r²SCAN run on Mg at the Σ9 (221)[1-10] symmetric tilt grain boundary in fcc Ir, substituting for Ir 0.6 Å from the boundary plane, one solute atom per 0.89 nm² (remark: this method missed its lab check) finished: energy change on moving the solute from a substitutional site in bulk Ir to the segregation site = 0.44 eV